Task: estimate the RPBE on r2SCAN+rVV10 geometries result for an MFM capacitor at 0 V (ferroelectric: tetragonal P4mm BaTiO$_3$ (001), both electrodes: Pt (001)) (abrupt interfaces, fcc Pt metal strained to match a single-domain, TiO$_2$-terminated film of 17 cation planes, biaxial film strain -2%) (remark: the same calculation in HSE06 missed its lab check; sensitive to the k-mesh; carriers spilled into the film in r2SCAN+rVV10, so barriers and fields reflect a pinned band edge, not the interface).
Answer: electron barrier (interface that the polarization points away from) 0.43 eV, electron barrier (interface that the polarization points toward) -0.26 eV, hole barrier (interface that the polarization points away from) 1.51 eV and hole barrier (interface that the polarization points toward) 2.21 eV

Q: What does TASK on r2SCAN+rVV10 geometries give for tetragonal (P4mm) PbTiO$_3$(001) sandwiched between RuO$_2$-terminated SrRuO$_3$(001) electrodes under short-circuit conditions (monodomain ferroelectric of 17 cation planes with PbO terminations, biaxially strained by -1%, cubic-perovskite-type SrRuO$_3$ epitaxially strained to it, atomically sharp interfaces) (remark: the same calculation in HSE06 missed its lab check; sensitive to spin; carriers spilled into the film in r2SCAN+rVV10, so barriers and fields reflect a pinned band edge, not the interface)?
A: The electron barrier (interface that the polarization points away from) is 1.72 eV, the electron barrier (interface that the polarization points toward) is -0.03 eV, the hole barrier (interface that the polarization points away from) is 0.80 eV and the hole barrier (interface that the polarization points toward) is 2.54 eV.

Task: estimate the HSE06 band edges on the r2SCAN+rVV10 line-up result for a shorted metal-ferroelectric-metal structure of Pca2_1 Hf$_{0.5}$Zr$_{0.5}$O$_2$(001) with Mo(110) as top and bottom electrodes (single-domain cation-ordered film of 10 cation layers, sharp interfaces, bcc Mo electrodes strained to the film lattice, P relative to cubic fluorite) (remark: this method missed its lab check).
Answer: electron barrier (interface that the polarization points away from) 2.06 eV, electron barrier (interface that the polarization points toward) 1.87 eV, hole barrier (interface that the polarization points away from) 3.70 eV and hole barrier (interface that the polarization points toward) 3.89 eV

Q: What does LDA on r2SCAN+rVV10 geometries give for a shorted metal-ferroelectric-metal structure of Pca2_1 Hf$_{0.5}$Zr$_{0.5}$O$_2$(111) with Ru(0001) as top and bottom electrodes (6 cation planes thick, ordered alloy, hcp Ru strained to fit the film, abrupt single-domain model, polarization counted from cubic fluorite, with 1/2 O removed for each outermost cation at its top interface, polarized away from the top interface) (remark: the same calculation in HSE06 missed its lab check)?
A: The electron barrier (interface that the polarization points away from) is 1.30 eV, the electron barrier (interface that the polarization points toward) is 1.66 eV, the hole barrier (interface that the polarization points away from) is 2.65 eV and the hole barrier (interface that the polarization points toward) is 2.29 eV.